crystal & space group & theory & K_0 [GPa] \\
\hline
Co2Pt & Pnma & DFT-r2SCAN & 219 \\
Eu2Ge & Pnma & DFT-r2SCAN & 34 \\